When rhombohedral Ca4FeO5 (R-3m, no. 166) is calculated with r2SCAN+U, the calculated lowest direct bandgap is 3.03 eV.
When triclinic K4CO5 (P-1, no. 2) is calculated with the learned potential PET-MAD, at its own relaxed structure and not DFT's, the volume V from ML-potential-only geometry optimization is 16.92 Å³/atom, the MLFF formation energy at the MLFF-optimized geometry is -1.594 eV/atom and the energy above hull after MLIP-only relaxation is 38 meV atom⁻¹.